Calculated properties

MgO (magnesia) (No. 225), vacancy-Ti pair (V(O)–Ti(Mg)), spin-1/2 center with charge +1 and roughly C_2v symmetry by DFT-HSE06 => integrated spin density summed over all Mg sites 0.00 electrons, integrated spin density summed over all O sites 0.08 electrons, integrated spin density summed over all Ti sites 0.92 electrons
rutile titania (No. 136), Mg-Mg pair (Mg(Ti)–Mg(Ti)), q = -1, S = 1/2, approximately C1 symmetry by r²SCAN on HSE06 geometries (remark: this charge is never the stable one) => integrated spin density summed over all Mg sites 0.01 electrons, integrated spin density summed over all O sites 1.02 electrons, integrated spin density summed over all Ti sites -0.02 electrons